Calculated properties

Task: estimate the HSE06 result for an adsorbed Ni adatom on a free-standing single puckered layer of GeSe (remark: the same atoms are lower as another defect; such sites, shapes and spins missed their lab check).
Answer: vertical distance of Ni above the outermost atomic plane, charge +1 0.63 angstrom, Bader charge of the Ni atom in charge state +1 0.28 e, net spin polarization N_↑ − N_↓ in the 0 charge state 0.0 μB, nearest-neighbor Ni–Se distance in charge state 0 2.23 angstrom, Bader charge of the Ni atom in charge state 0 -0.05 e and net spin polarization N_↑ − N_↓ in the -1 charge state 1 μB

Q: What does HSE06 give for a single Ni atom adsorbed on a free-standing 2H-WSe2 monolayer at +4% biaxial strain (remark: the same atoms are lower as another defect; such sites, shapes and spins missed their lab check)?
A: The vertical distance of Ni above the outermost atomic plane, charge 0 is 0.91 angstrom and the Bader charge of the Ni atom in charge state 0 is 0.14 e.